Calculated properties

monoclinic ordered In0.6Al0.4P0.8Sb0.2 (Cm, monoclinic), neutral Al monovacancy (VAl) (next to 1 P and 3 Sb), 30-atom cell, from the pure elements by PET-OMat-S+D3(BJ) (machine-learned potential) => defect formation energy 2.06 eV
cubic Fe7Rh (Im-3m, cubic), neutral Fe monovacancy (VFe) (next to 6 Fe and 2 Rh), 32-atom cell, Rh-rich by OFR2 (remark: doubtful: it includes the strain energy of another functional's geometry) => defect formation energy 2.29 eV
cubic Y4Bi3 (I-43d, cubic), neutral native Y interstitial (Y_i), 28-atom cell, Y-rich by DFT (r2SCAN) => defect formation energy 3.25 eV
orthorhombic ordered Ta0.5Nb0.5W0.5Mo0.5 (Cmm2, orthorhombic), neutral Nb monovacancy (VNb), 36-atom cell, from the pure elements by OFR2 (remark: doubtful: it includes the strain energy of another functional's geometry) => defect formation energy 3.81 eV
tetragonal BaAgGa6 (P4/mmm, tetragonal), neutral Ba monovacancy (VBa), 32-atom cell, from the pure elements by DFT (PBEsol) => defect formation energy 3.32 eV
monoclinic Ga7P3As3Sb (Cm, monoclinic), neutral P monovacancy (VP) (site 3 of 3), 42-atom cell, from the pure elements by DFT (r2SCAN) => defect formation energy 3.71 eV
HfSnO4 (Pmmm), neutral Sn vacancy (site 2 of 2), 24-atom cell, from the pure elements by DFT (r2SCAN) (remark: doubtful: it includes the strain energy of another functional's geometry) => defect formation energy 13.56 eV
tetragonal Hf2TiPt9 (P4/mmm, tetragonal), neutral Pt monovacancy (VPt) (site 3 of 4), 24-atom cell, from the pure elements by DFT (r2SCAN) => defect formation energy 2.28 eV